Relaxed structures from a DFT study of these cases:
- an O vacancy with added N near the interface of Al2O3 on As-terminated In0.5Ga0.5As(001)
- an O vacancy near the interface of Al2O3 on As-terminated In0.5Ga0.5As(001)

They can include metastable forms and reference structures, such as a clean host or a free molecule. Learned potentials proposed many of the starting structures, and made any amorphous part.

A periodic cell (Al58As56Ga24H4In24NO80, charge -1), relaxed in r2SCAN:
247
Lattice="11.849 0 0 0 11.7451 0 -0.5169 -0.4714 31.2563" pbc="T T T"
As 7.978 2.171 0.106
As 0.89 0.727 0.231
As 4.173 4.745 0.204
As 8.112 7.771 0.261
As 10.634 4.855 0.396
H 5.267 5.782 0.403
As 0.66 6.519 0.482
As 9.61 9.728 0.621
As 3.449 9.373 0.667
In 11.792 2.773 1.546
In 5.761 2.946 1.603
In 5.784 8.749 1.563
Ga 2.637 11.496 1.613
Ga 8.531 0.056 1.673
Ga 2.624 5.735 1.875
Ga 9.003 5.948 1.864
In 11.698 8.622 1.876
As 4.13 1.328 2.978
As 10.072 1.405 3.09
As 7.385 4.414 3.097
As 4.183 7.198 3.177
As 7.276 10.208 3.177
As 1.427 4.123 3.273
As 1.388 10.144 3.308
As 10.14 7.3 3.507
Ga 2.859 2.726 4.648
Ga 8.684 2.835 4.568
In 5.659 11.671 4.614
In 5.711 5.711 4.676
Ga 2.807 8.642 4.67
In 11.569 11.626 4.655
In 11.724 5.643 4.757
Ga 8.65 8.761 4.753
As 1.431 1.288 6.101
As 7.326 1.354 6.069
As 10.033 4.22 6.143
As 7.29 7.219 6.143
As 4.14 10.148 6.125
As 4.175 4.191 6.153
As 1.46 7.175 6.157
As 10.04 10.175 6.197
Ga 8.67 -0.1 7.596
In 5.769 2.755 7.641
In 11.685 2.762 7.583
Ga 2.798 5.683 7.591
Ga 8.678 5.736 7.586
In 11.669 8.643 7.607
In 5.721 8.687 7.633
Ga 2.765 11.572 7.605
As 4.152 1.274 9.084
As 10.074 1.31 9.055
As 1.419 4.243 9.057
As 7.343 4.266 9.086
As 4.141 7.151 9.055
As 10.05 7.177 9.069
As 1.42 10.105 9.086
As 7.342 10.158 9.074
Ga 2.788 2.769 10.516
Ga 8.735 2.787 10.515
In 11.629 5.672 10.535
Ga 2.775 8.587 10.531
Ga 8.695 8.672 10.544
In 11.66 11.582 10.542
In 5.71 5.704 10.566
In 5.764 11.583 10.597
As 1.398 1.349 11.978
As 7.386 1.361 12.013
As 4.145 4.189 12.037
As 10.088 4.171 12.039
As 1.379 7.124 11.989
As 7.317 7.182 11.997
As 4.196 10.011 11.974
As 10.083 10.119 12.022
Ga 2.813 -0.192 13.285
Ga 8.662 5.659 13.407
Ga 8.773 -0.081 13.482
Ga 2.688 5.607 13.462
In -0.187 8.605 13.489
In -0.153 2.752 13.601
In 5.819 2.8 13.555
In 5.756 8.588 13.586
As 4.165 1.2 14.779
As 1.449 10.197 14.767
As 4.019 7.049 14.907
As 9.981 7.09 14.858
As 7.417 10.202 14.89
As 10.142 1.278 15.12
As 1.42 4.197 15.129
As 7.35 4.347 15.067
Ga 2.837 8.788 16.236
Ga 8.812 8.734 16.318
Ga 2.819 2.462 16.424
In 5.627 11.475 16.369
Ga 8.75 2.848 16.5
In 11.532 5.718 16.466
In 5.526 5.656 16.558
In -0.047 11.462 16.57
As 0.744 7.928 17.464
As 6.555 7.894 17.548
H 8.417 0.23 17.785
As 2.179 0.488 17.763
As 7.311 1.277 17.77
As 4.577 3.497 17.777
As 4.621 9.538 17.832
As 10.663 9.454 17.888
As 10.03 4.39 18.158
H 1.077 7.659 18.916
Al 3.068 4.003 19.488
O 0.029 1.963 19.784
Al -0.1 3.747 19.846
O 1.454 4.716 19.762
Al 8.881 5.732 19.935
O 9.719 11.383 19.865
Al 1.582 1.074 20.026
Al 6.57 7.902 19.963
O 9.761 7.211 20.118
Al 7.46 1.709 20.192
O 4.602 0.37 20.314
O 6.931 9.607 20.261
Al 10.447 1.074 20.419
O 9.114 2.285 20.362
N 7.201 6.273 20.535
O 2.777 2.493 20.583
O 3.854 5.183 20.645
Al 8.398 10.602 20.608
Al 5.685 10.864 20.745
Al 4.505 1.971 20.805
O 6.124 2.753 20.783
O 7.209 0.136 21.029
Al 5.473 5.842 21.093
Al 2.119 5.865 21.083
O 5.145 7.612 21.103
O 1.066 -0.058 21.256
O 2.529 7.561 21.421
O 8.962 4.679 21.46
O 11.345 3.764 21.597
Al 10.021 8.062 21.554
O 0.359 6.399 21.698
O -0.273 8.925 21.896
O 9.136 9.64 21.892
Al 9.469 3.053 22.007
Al 3.938 8.459 22.088
O 4.705 10.119 22.084
O 10.482 1.251 22.182
Al 0.631 10.443 22.336
Al 7.954 5.772 22.371
Al 1.059 7.874 22.436
O 4.411 2.643 22.549
Al 6.243 3.227 22.555
O 2.019 4.813 22.561
O 6.201 5.037 22.582
O 7.862 2.416 22.686
Al 0.19 4.969 22.669
O 9.123 7.114 22.844
Al 2.762 3.275 22.868
O 1.977 9.479 22.993
Al 11.453 2.049 23.356
O 1.315 2.44 23.379
Al 9.639 10.248 23.442
O 10.153 3.183 23.746
O 11.302 10.773 23.747
Al 4.778 11.02 23.65
O 5.928 0.747 23.777
O 3.965 7.793 23.775
O 8.477 -0.307 24.034
Al 7.613 1.232 23.958
O 3.559 0.572 24.18
O 8.342 5.071 24.188
O 1.138 7.483 24.175
O -0.353 5.262 24.344
O 6.13 3.215 24.396
O 6.051 9.958 24.433
Al 4.673 1.992 24.477
O 6.875 6.941 24.598
Al 8.654 7.272 24.585
Al 2.501 8.684 24.618
O 8.944 9.076 24.639
O 3.218 3.317 24.68
Al 9.909 4.521 24.909
Al 6.621 4.953 24.868
Al 5.169 7.215 24.914
O 3.71 10.033 24.901
O -0.071 1.466 25.025
Al 7.649 10.193 25.041
Al -0.176 -0.234 25.325
Al 1.526 2.407 25.262
O 4.916 5.499 25.256
Al 0.761 6.221 25.366
Al 2.985 -0.246 25.709
O 7.994 1.672 25.677
Al 3.494 4.644 25.856
O 9.641 6.711 25.921
O 1.297 10.761 25.872
O 2.396 5.958 25.994
Al 5.229 9.867 26.064
O 2.435 1.319 26.348
O 4.953 2.025 26.282
O 0.989 3.68 26.297
O 10.298 0.048 26.426
O 9.829 3.569 26.417
O 5.122 8.138 26.418
O 2.199 8.491 26.377
Al 9.604 1.752 26.489
Al 6.619 2.547 26.47
O 6.864 4.32 26.566
O 7.033 10.164 26.66
O 4.366 11.155 26.932
O 0.262 6.768 26.989
Al 10.495 7.549 27.248
O 11.092 9.257 27.234
Al 1.082 9.582 27.348
O 3.462 3.879 27.494
Al 2.111 7.026 27.538
Al 3.535 2.062 27.551
Al 10.603 10.853 27.934
Al 1.105 3.668 28.026
Al 5.154 7.672 28.136
O 6.941 2.121 28.185
Al 9.677 3.76 28.241
Al 6.754 4.938 28.205
O 9.431 1.959 28.282
O 3.795 6.571 28.323
O 8.479 8.463 28.324
Al 7.692 10.013 28.297
O 0.448 11.146 28.349
O 6.575 6.667 28.441
O 1.85 2.149 28.675
O 11.333 4.127 28.69
O 8.436 4.95 28.731
O 1.666 5.318 28.739
O 1.737 8.508 28.705
O 9.038 11.143 28.674
Al 4.75 11.274 28.688
O 4.494 1.386 28.915
O 10.311 6.768 28.861
O 4.689 9.222 28.871
Al 8.01 0.891 29.032
Al 3.623 4.915 28.998
O 6.557 11.225 28.996
O 5.455 4.164 29.123
Al 8.428 6.87 29.118
O 2.965 11.104 29.238
Al -0.098 5.763 29.321
Al 1.522 0.486 29.358
Al 5.782 2.428 29.523
Al 3.022 9.342 29.625
H 9.535 9.432 30.448

A periodic cell (Al58As56Ga24H4In24NO80, charge +1), relaxed in r2SCAN:
247
Lattice="11.849 0 0 0 11.7451 0 -0.5169 -0.4714 31.2563" pbc="T T T"
As 0.948 0.702 0.219
As 4.129 4.663 0.176
As 7.964 2.081 0.257
As 8.122 7.702 0.257
As 10.615 4.732 0.38
H 5.234 5.675 0.436
As 0.631 6.411 0.5
As 3.479 9.298 0.608
As 9.607 9.654 0.659
In 11.784 2.68 1.58
In 5.788 8.662 1.56
Ga 2.644 11.391 1.607
In 5.71 2.861 1.682
Ga 8.992 5.85 1.845
Ga 8.52 11.692 1.753
Ga 2.604 5.624 1.895
In 11.676 8.515 1.904
As 4.104 1.208 3.021
As 10.08 1.299 3.134
As 7.373 4.329 3.122
As 4.173 7.102 3.174
As 7.26 10.086 3.225
As 1.411 4.023 3.308
As 1.391 10.037 3.307
As 10.12 7.175 3.522
Ga 8.671 2.728 4.59
Ga 2.835 2.61 4.681
In 5.687 5.613 4.692
Ga 2.797 8.528 4.679
In 11.573 11.5 4.678
In 5.645 11.553 4.654
In 11.702 5.534 4.79
Ga 8.638 8.63 4.782
As 1.421 1.159 6.139
As 7.323 1.234 6.099
As 4.167 4.073 6.176
As 10.019 4.1 6.18
As 1.455 7.057 6.183
As 7.28 7.085 6.179
As 4.126 10.018 6.16
As 10.039 10.046 6.22
In 11.665 2.626 7.608
Ga 2.784 5.55 7.611
Ga 8.657 5.596 7.624
In 11.661 8.513 7.632
Ga 2.749 11.435 7.638
Ga 8.665 11.513 7.614
In 5.752 2.625 7.661
In 5.709 8.548 7.657
As 4.144 1.133 9.118
As 10.068 1.163 9.093
As 1.411 4.097 9.086
As 7.332 4.107 9.136
As 4.138 7.001 9.088
As 10.037 7.044 9.1
As 1.409 9.962 9.133
As 7.336 10.019 9.098
Ga 2.767 2.611 10.543
In 11.606 5.518 10.54
Ga 8.716 2.61 10.556
In 5.687 5.536 10.599
Ga 2.776 8.434 10.551
Ga 8.689 8.541 10.564
In 5.744 11.421 10.614
In 11.647 11.438 10.584
As 1.401 1.181 12.038
As 1.373 6.958 11.995
As 7.299 7.046 12.01
As 4.184 9.857 12.024
As 7.381 1.149 12.07
As 4.13 4.005 12.086
As 10.077 4.01 12.063
As 10.071 9.975 12.087
Ga 8.646 5.52 13.376
Ga 2.809 11.382 13.356
Ga 2.653 5.431 13.464
In -0.137 8.475 13.485
In -0.184 2.576 13.621
In 5.786 2.562 13.575
In 5.751 8.429 13.612
Ga 8.746 11.467 13.584
As 10.045 6.905 14.817
As 4.197 0.948 14.894
As 3.96 6.91 14.905
As 1.445 10.043 14.872
As 7.318 4.192 15.008
As 7.401 9.964 15.066
As 10.111 1.145 15.203
As 1.411 3.997 15.158
Ga 2.826 8.599 16.329
Ga 9.024 8.558 16.286
Ga 2.77 2.233 16.442
In 5.374 5.332 16.406
Ga 8.665 2.76 16.489
In 11.56 5.562 16.455
In 5.599 11.206 16.589
In -0.076 11.336 16.653
As 0.745 7.75 17.537
As 6.517 7.378 17.675
H 8.406 0.218 17.838
As 7.276 1.229 17.835
As 4.479 3.313 17.815
As 2.102 0.363 17.879
As 4.591 9.169 18.047
As 10.683 9.27 17.98
As 9.91 4.506 18.223
H 1.081 7.467 18.986
Al 2.949 4.072 19.399
N 6.756 6.346 19.447
O 9.716 -0.168 19.729
O 1.358 4.79 19.708
Al -0.204 3.865 19.84
Al 8.564 5.915 19.833
O 0.017 2.084 19.949
Al 1.572 1.155 20.089
O 6.963 9.827 20.1
O 4.621 0.499 20.247
Al 7.491 1.855 20.231
Al 6.956 8.087 20.184
O 3.781 5.356 20.414
Al 10.443 1.159 20.505
O 9.165 2.429 20.51
O 8.764 7.666 20.455
Al 8.411 10.813 20.51
Al 4.509 2.136 20.622
O 2.723 2.6 20.565
O 6.13 2.931 20.64
Al 5.424 5.98 20.726
Al 5.707 11.027 20.728
Al 2.111 5.993 20.984
O 7.227 0.293 21.056
O 5.483 7.72 21.223
O 1.162 0.03 21.337
O 2.647 7.653 21.401
O 8.667 5.118 21.462
O 11.114 4.038 21.554
O 0.388 6.535 21.586
Al 9.899 8.367 21.694
O -0.271 9.032 21.861
O 9.144 9.981 21.883
Al 9.322 3.499 21.959
O 4.763 10.213 22.038
Al 4.101 8.508 22.063
O 6.227 5.3 22.227
O 10.517 0.841 22.281
O 4.402 2.815 22.394
Al 6.155 3.499 22.384
O 2.001 4.892 22.431
Al 1.107 7.978 22.395
Al 0.685 10.533 22.402
O 7.783 2.714 22.592
Al 0.199 5.117 22.603
Al 2.719 3.333 22.733
Al 7.907 6.036 22.856
O 9.318 7.257 22.983
O 1.993 9.519 23.02
Al 9.756 10.968 23.225
Al 11.405 1.972 23.331
O 1.226 2.581 23.29
O 10.09 3.136 23.629
Al 4.809 11.133 23.608
O 5.9 0.899 23.706
O 4.093 7.855 23.741
O 11.429 10.834 23.835
O 8.489 0.149 24.002
Al 7.491 1.615 23.96
O 3.548 0.657 24.115
O 1.238 7.433 24.093
O 6.087 3.323 24.234
O 7.091 7.192 24.172
O 8.304 4.979 24.32
O -0.389 5.286 24.293
Al 4.654 2.086 24.411
O 6.153 10.166 24.382
O 9.064 9.547 24.513
O 3.237 3.426 24.582
Al 8.816 7.82 24.612
Al 2.597 8.694 24.584
Al 5.405 7.307 24.771
Al 9.956 4.423 24.871
O 3.784 10.103 24.854
O -0.027 1.518 25.002
Al 7.743 10.575 24.97
Al 6.69 4.736 25.094
Al 1.53 2.512 25.195
O 5.135 5.604 25.255
Al 0.829 6.194 25.313
Al -0.114 -0.17 25.408
Al 3.035 -0.169 25.673
O 7.896 1.793 25.769
Al 3.619 4.732 25.796
O 2.492 6.015 25.923
O 9.576 7.063 25.95
O 1.377 10.848 25.925
Al 5.342 9.97 26.001
O 4.96 2.098 26.233
O 0.996 3.805 26.226
O 2.466 1.429 26.271
O 5.354 8.207 26.303
O 2.261 8.548 26.332
O 9.863 3.569 26.415
O 10.321 0.141 26.472
Al 9.53 1.776 26.57
O 7.141 10.357 26.603
O 6.836 4.188 26.733
Al 6.57 2.424 26.77
O 0.31 6.814 26.894
O 4.433 11.237 26.88
Al 10.596 7.647 27.241
O 11.158 9.349 27.258
Al 1.153 9.658 27.344
O 3.524 3.959 27.435
Al 3.516 2.141 27.529
Al 2.159 7.081 27.476
Al 1.123 3.752 27.967
Al 5.226 7.715 28.034
Al 10.641 10.924 27.987
O 3.854 6.622 28.24
O 9.385 2.026 28.339
Al 9.708 3.799 28.288
Al 6.773 4.943 28.331
Al 7.714 10.103 28.269
O 6.91 2.119 28.436
O 6.61 6.676 28.396
O 8.432 8.548 28.377
O 0.488 11.235 28.35
Al 4.767 -0.431 28.649
O 1.866 2.224 28.616
O 11.369 4.194 28.66
O 8.482 5.005 28.739
O 1.701 5.395 28.688
O 1.78 8.54 28.662
O 9.07 11.202 28.729
O 10.366 6.844 28.833
O 4.723 9.254 28.765
O 4.469 1.436 28.887
Al 3.639 4.983 28.969
O 6.562 11.261 29.008
Al 8.459 6.936 29.091
Al 8.012 0.891 29.204
O 5.442 4.199 29.204
O 3 11.122 29.203
Al -0.063 5.816 29.335
Al 1.574 0.544 29.355
Al 3.082 9.351 29.583
Al 5.672 2.454 29.714
H 9.527 9.398 30.491

A periodic cell (Al58As56Ga24H4In24NO80, net moment 1 μB), relaxed in r2SCAN:
247
Lattice="11.849 0 0 0 11.7451 0 -0.5169 -0.4714 31.2563" pbc="T T T"
As 0.94 0.733 0.23
As 7.95 2.082 0.236
As 4.138 4.7 0.197
As 8.122 7.729 0.262
As 10.643 4.813 0.399
H 5.245 5.723 0.403
As 0.663 6.482 0.493
As 3.478 9.345 0.633
As 9.606 9.69 0.645
In 11.805 2.743 1.572
In 5.799 8.709 1.562
Ga 2.656 11.454 1.609
Ga 8.527 -0.004 1.745
In 5.725 2.927 1.682
Ga 2.623 5.696 1.899
Ga 9.008 5.919 1.863
In 11.696 8.589 1.89
As 4.115 1.285 3.019
As 10.088 1.368 3.118
As 7.39 4.397 3.12
As 4.188 7.17 3.183
As 7.264 10.156 3.217
As 1.424 4.096 3.305
As 1.401 10.112 3.308
As 10.141 7.262 3.521
Ga 8.693 2.807 4.585
In 5.663 11.641 4.649
Ga 2.855 2.698 4.681
In 5.716 5.695 4.698
Ga 2.813 8.614 4.68
In 11.591 11.593 4.675
In 11.725 5.621 4.786
Ga 8.658 8.725 4.777
As 1.432 1.262 6.135
As 7.333 1.332 6.092
As 4.179 4.17 6.174
As 10.032 4.197 6.169
As 1.466 7.154 6.178
As 7.295 7.195 6.173
As 4.137 10.12 6.151
As 10.05 10.149 6.214
In 11.684 2.741 7.606
Ga 2.803 5.663 7.611
Ga 8.679 5.712 7.613
In 11.676 8.622 7.628
Ga 2.769 11.548 7.633
Ga 8.679 11.623 7.612
In 5.772 2.735 7.66
In 5.726 8.667 7.656
As 4.156 1.255 9.112
As 10.073 1.291 9.081
As 1.421 4.225 9.079
As 7.341 4.245 9.115
As 4.146 7.131 9.079
As 10.05 7.162 9.094
As 1.421 10.084 9.115
As 7.344 10.145 9.097
Ga 2.79 2.754 10.537
Ga 8.732 2.766 10.539
Ga 2.783 8.569 10.549
In 5.712 5.686 10.593
In 11.628 5.654 10.551
Ga 8.697 8.664 10.563
In 5.765 11.564 10.624
In 11.662 11.567 10.562
As 1.4 1.331 12.002
As 7.382 1.345 12.05
As 1.383 7.108 12.003
As 7.314 7.182 12.021
As 4.197 9.99 12.008
As 4.141 4.176 12.068
As 10.081 4.159 12.062
As 10.083 10.112 12.054
Ga 2.811 11.533 13.309
Ga 8.658 5.661 13.415
Ga 8.776 -0.087 13.515
Ga 2.688 5.606 13.483
In -0.164 8.603 13.492
In -0.164 2.73 13.609
In 5.813 2.789 13.585
In 5.749 8.565 13.625
As 4.162 1.175 14.807
As 1.44 10.194 14.811
As 10.015 7.071 14.864
As 7.417 10.19 14.949
As 4.017 7.021 14.954
As 1.408 4.179 15.135
As 7.336 4.371 15.08
As 10.132 1.29 15.167
Ga 2.844 8.776 16.253
Ga 8.923 8.752 16.3
In 5.638 -0.246 16.438
Ga 2.792 2.454 16.413
Ga 8.731 2.906 16.508
In 11.559 5.71 16.485
In 5.535 5.63 16.636
In -0.063 11.467 16.61
As 0.775 7.909 17.499
As 6.551 7.957 17.458
H 8.434 0.299 17.77
As 2.132 0.523 17.802
As 7.331 1.339 17.797
As 4.538 3.45 17.779
As 10.694 9.423 17.949
As 4.611 9.524 17.883
As 10.001 4.491 18.227
H 1.123 7.633 18.948
Al 2.996 3.989 19.445
N 6.821 6.017 19.617
O 9.637 -0.245 19.736
O 1.39 4.691 19.742
Al -0.169 3.759 19.851
Al 8.587 5.773 19.897
O 0.005 1.971 19.956
Al 6.928 7.875 19.969
Al 1.577 1.071 20.084
Al 7.47 1.765 20.228
O 6.939 9.657 20.154
O 4.555 0.379 20.289
O 8.833 7.553 20.372
Al 10.412 1.061 20.499
O 9.147 2.345 20.514
O 3.792 5.218 20.534
Al 8.354 10.682 20.512
O 2.735 2.516 20.631
Al 4.495 1.994 20.734
O 6.094 2.808 20.695
Al 5.655 10.865 20.672
Al 5.467 5.827 20.794
O 7.162 0.182 20.992
Al 2.119 5.883 21.033
O 5.435 7.593 21.142
O 1.159 -0.093 21.296
O 2.619 7.56 21.415
O 8.733 5.002 21.545
O 11.142 3.894 21.574
O 0.374 6.43 21.597
Al 9.867 8.268 21.655
O -0.295 8.934 21.851
O 9.132 9.889 21.884
Al 9.329 3.375 21.986
Al 4.117 8.37 22.035
O 4.729 10.09 22.034
O 10.51 0.75 22.277
Al 6.166 3.385 22.431
O 6.227 5.178 22.356
Al 1.078 7.885 22.399
Al 0.66 10.435 22.384
O 4.401 2.69 22.478
O 1.974 4.794 22.488
O 7.786 2.591 22.614
Al 0.174 5.021 22.615
Al 2.705 3.232 22.737
Al 7.907 5.933 22.866
O 9.279 7.189 22.975
O 1.943 9.43 23.045
Al 9.738 10.867 23.223
Al 11.403 1.874 23.331
O 1.234 2.447 23.303
Al 4.792 11.018 23.594
O 5.89 0.783 23.736
O 10.089 3.03 23.652
O 4.082 7.756 23.736
O 11.413 10.751 23.831
O 8.474 0.05 24.007
Al 7.477 1.513 23.987
O 3.533 0.552 24.12
O 1.222 7.33 24.099
O 7.08 7.084 24.218
O 6.107 3.197 24.285
O 8.307 4.888 24.345
O 11.439 5.195 24.306
Al 4.638 1.983 24.417
O 6.133 10.046 24.377
O 9.052 9.458 24.529
O 3.217 3.331 24.605
Al 8.8 7.732 24.611
Al 2.578 8.598 24.575
Al 5.388 7.216 24.778
Al 9.944 4.326 24.877
O 3.765 10.004 24.86
O -0.048 1.433 25.017
Al 7.718 10.476 24.963
Al 6.679 4.669 25.082
Al 1.52 2.42 25.203
O 5.11 5.511 25.261
Al 0.815 6.095 25.32
Al -0.132 -0.258 25.404
Al 3.019 -0.263 25.674
O 7.899 1.699 25.785
Al 3.602 4.643 25.799
O 2.478 5.927 25.938
O 1.356 10.769 25.942
O 9.566 6.985 25.953
Al 5.32 9.878 25.996
O 4.941 2.007 26.247
O 0.979 3.72 26.23
O 2.452 1.335 26.281
O 5.332 8.118 26.314
O 2.236 8.463 26.331
O 9.857 3.485 26.428
O 10.312 0.053 26.48
Al 9.531 1.691 26.578
O 7.113 10.283 26.601
Al 6.56 2.36 26.746
O 6.826 4.124 26.731
O 0.297 6.721 26.906
O 4.417 11.147 26.882
Al 10.587 7.564 27.235
O 11.146 9.264 27.266
Al 1.139 9.576 27.348
O 3.509 3.879 27.444
Al 3.504 2.06 27.528
Al 2.148 7.001 27.476
Al 1.107 3.678 27.97
Al 5.212 7.64 28.044
Al 10.623 10.839 27.99
O 3.84 6.547 28.248
Al 9.694 3.729 28.281
Al 6.761 4.868 28.33
Al 7.69 10.039 28.265
O 6.9 2.046 28.414
O 9.38 1.953 28.35
O 6.595 6.602 28.418
O 8.403 8.485 28.381
O 0.463 11.149 28.376
O 1.85 2.152 28.616
Al 4.752 11.243 28.647
O 11.353 4.125 28.671
O 1.688 5.314 28.697
O 1.772 8.462 28.668
O 9.051 11.134 28.726
O 8.468 4.929 28.75
O 10.343 6.776 28.832
O 4.707 9.179 28.778
O 4.454 1.363 28.896
Al 3.624 4.91 28.969
O 6.546 11.196 29.014
Al 8.442 6.874 29.093
Al 8.003 0.831 29.194
O 5.429 4.12 29.203
O 2.977 11.056 29.188
Al 1.554 0.478 29.349
Al -0.081 5.752 29.335
Al 3.065 9.29 29.585
Al 5.673 2.378 29.692
H 9.517 9.42 30.473

A periodic cell (Al58As56Ga24H4In24NO80, charge +1), relaxed in r2SCAN:
247
Lattice="11.849 0 0 0 11.7451 0 -0.5169 -0.4714 31.2563" pbc="T T T"
As 0.949 0.696 0.232
As 7.972 2.096 0.246
As 4.135 4.668 0.175
As 8.128 7.704 0.263
As 10.621 4.733 0.38
H 5.238 5.683 0.432
As 0.634 6.414 0.493
As 3.491 9.302 0.622
As 9.617 9.655 0.656
In 11.793 2.684 1.58
In 5.803 8.665 1.562
Ga 2.655 11.394 1.613
In 5.721 2.863 1.675
Ga 8.533 11.698 1.744
Ga 9.002 5.848 1.847
Ga 2.609 5.63 1.889
In 11.688 8.515 1.9
As 4.121 1.21 3.018
As 10.091 1.3 3.129
As 7.384 4.326 3.12
As 4.185 7.099 3.169
As 7.279 10.089 3.22
As 1.426 4.024 3.304
As 1.403 10.033 3.306
As 10.135 7.176 3.518
Ga 8.684 2.726 4.586
In 5.664 11.553 4.648
Ga 2.851 2.609 4.674
In 5.7 5.611 4.686
Ga 2.813 8.524 4.674
In 11.585 11.499 4.669
In 11.718 5.534 4.784
Ga 8.655 8.63 4.777
As 1.44 1.153 6.129
As 7.343 1.229 6.096
As 4.185 4.066 6.169
As 10.038 4.095 6.172
As 1.475 7.05 6.177
As 7.3 7.079 6.169
As 4.147 10.012 6.15
As 10.06 10.041 6.213
In 11.686 2.62 7.595
Ga 2.804 5.541 7.603
Ga 8.678 5.592 7.614
In 5.731 8.54 7.645
In 11.683 8.508 7.623
Ga 2.771 11.427 7.624
Ga 8.69 11.508 7.607
In 5.772 2.62 7.653
As 4.167 1.121 9.105
As 10.095 1.156 9.084
As 1.434 4.084 9.076
As 7.355 4.101 9.125
As 4.163 6.99 9.075
As 10.063 7.035 9.088
As 1.436 9.953 9.122
As 7.367 10.003 9.083
Ga 2.788 2.593 10.53
Ga 8.743 2.606 10.542
In 11.631 5.508 10.527
Ga 2.802 8.42 10.537
In 5.712 5.527 10.589
Ga 8.72 8.53 10.554
In -0.17 11.431 10.571
In 5.777 11.408 10.589
As 7.413 1.131 12.043
As 1.431 1.166 12.036
As 10.103 4.004 12.05
As 1.404 6.942 11.982
As 7.33 7.031 12
As 4.222 9.841 11.999
As 4.155 3.985 12.067
As 10.108 9.964 12.071
Ga 2.856 11.36 13.334
Ga 2.67 5.398 13.444
Ga 8.672 5.506 13.374
In 5.813 2.535 13.544
In -0.109 8.457 13.472
In -0.162 2.568 13.609
In 5.789 8.426 13.593
Ga 8.791 11.467 13.56
As 10.073 6.898 14.809
As 1.5 10.018 14.845
As 4.216 0.944 14.885
As 4.021 6.853 14.875
As 7.353 4.137 14.981
As 7.455 9.957 15.03
As 10.134 1.143 15.188
As 1.427 3.988 15.154
Ga 2.78 8.461 16.268
Ga 9.059 8.55 16.296
Ga 2.771 2.213 16.439
In 5.407 5.242 16.383
Ga 8.719 2.77 16.519
In 11.535 5.514 16.463
In 5.717 11.271 16.54
In -0.037 11.328 16.596
As 6.714 7.246 17.541
As 0.733 7.719 17.536
As 4.455 3.3 17.837
As 4.792 9.046 17.82
H 8.442 0.23 17.872
As 2.111 0.355 17.874
As 7.313 1.238 17.865
As 10.731 9.315 17.947
As 9.848 4.488 18.204
H 1.114 7.493 18.981
Al 2.898 4.083 19.394
N 6.756 6.603 19.506
O 9.668 -0.203 19.749
O 1.296 4.784 19.707
Al -0.262 3.838 19.826
Al 6.097 8.347 19.82
O -0.019 2.056 19.948
Al 8.597 6.085 19.861
Al 1.553 1.155 20.079
O 9.389 7.559 20.23
O 6.864 9.857 20.173
O 4.652 0.534 20.257
Al 7.478 1.851 20.28
O 3.725 5.359 20.406
Al 10.405 1.128 20.514
O 9.152 2.42 20.524
O 2.692 2.604 20.538
Al 8.39 10.738 20.55
Al 4.487 2.176 20.599
O 6.119 2.949 20.645
Al 5.351 6.039 20.754
Al 5.72 11.12 20.872
Al 2.028 5.984 20.983
O 7.268 0.295 21.138
O 5.112 7.774 21.166
O 1.22 0.029 21.349
O 8.598 5.134 21.441
O 2.506 7.642 21.392
O 11.07 4.025 21.543
Al 9.997 8.304 21.636
O 0.3 6.517 21.652
Al 9.284 3.531 21.944
O -0.222 9.067 21.889
O 9.168 9.91 21.885
Al 3.838 8.62 22.141
O 4.705 10.268 22.089
O 6.17 5.353 22.218
O 10.525 0.806 22.283
O 4.366 2.841 22.379
Al 6.12 3.537 22.382
O 1.954 4.889 22.434
Al 1.049 7.947 22.432
Al 0.738 10.533 22.408
O 7.75 2.736 22.591
Al 0.148 5.077 22.621
Al 2.689 3.343 22.749
Al 7.875 6.063 22.835
O 9.264 7.276 22.955
O 2.097 9.497 22.981
Al 9.77 10.902 23.226
Al 11.373 1.962 23.332
O 1.193 2.586 23.299
O 10.063 3.139 23.62
O 5.886 0.925 23.702
Al 4.789 11.157 23.657
O 4.025 7.857 23.777
O -0.387 10.815 23.841
Al 7.503 1.592 23.927
O 8.501 0.129 23.983
O 3.536 0.676 24.15
O 6.033 3.375 24.222
O 7.052 7.194 24.183
O 1.169 7.51 24.155
O 8.275 4.993 24.303
O 11.433 5.287 24.313
Al 4.642 2.115 24.417
O 6.144 10.198 24.408
O 9.067 9.546 24.532
O 3.206 3.435 24.589
Al 8.796 7.82 24.594
Al 2.579 8.702 24.646
Al 5.366 7.323 24.775
Al 9.917 4.429 24.865
O 3.771 10.115 24.891
O -0.055 1.513 25.008
Al 7.747 10.581 24.983
Al 6.658 4.772 25.086
Al 1.503 2.511 25.208
O 5.095 5.626 25.278
Al 0.775 6.225 25.337
Al -0.123 -0.178 25.415
Al 3.026 -0.157 25.707
O 7.886 1.794 25.74
Al 3.581 4.747 25.802
O 2.442 6.022 25.929
O 9.563 7.072 25.938
O 1.371 10.841 25.939
Al 5.344 9.984 26.028
O 4.946 2.115 26.235
O 0.971 3.793 26.246
O 2.443 1.434 26.295
O 5.342 8.221 26.312
O 9.839 3.574 26.409
O 2.257 8.552 26.386
O 10.305 0.135 26.472
Al 9.522 1.777 26.553
O 7.144 10.365 26.618
Al 6.566 2.437 26.747
O 6.83 4.201 26.718
O 0.275 6.827 26.93
O 4.435 11.257 26.9
Al 10.549 7.666 27.256
O 11.144 9.359 27.278
O 3.502 3.968 27.439
Al 1.137 9.662 27.379
Al 3.507 2.151 27.54
Al 2.131 7.075 27.508
Al 1.108 3.752 27.981
Al 5.208 7.718 28.037
Al 10.63 10.937 27.996
O 3.838 6.624 28.246
O 9.376 2.024 28.325
Al 9.693 3.8 28.278
Al 6.761 4.95 28.318
Al 7.712 10.101 28.282
O 6.901 2.114 28.413
O 6.596 6.684 28.401
O 8.437 8.544 28.368
O 0.478 11.248 28.36
O 1.86 2.232 28.64
Al 4.76 -0.424 28.667
O 11.351 4.199 28.662
O 8.466 5.003 28.738
O 1.685 5.403 28.693
O 1.754 8.541 28.701
O 9.063 11.203 28.743
O 10.338 6.846 28.845
O 4.71 9.257 28.773
O 4.461 1.443 28.898
Al 3.632 4.984 28.974
O 6.556 11.258 29.021
Al 8.443 6.934 29.1
Al 8.005 0.895 29.196
O 5.436 4.2 29.193
O 2.99 11.125 29.213
Al -0.083 5.825 29.325
Al 1.567 0.551 29.369
Al 3.073 9.354 29.598
Al 5.677 2.459 29.702
H 9.54 9.389 30.486
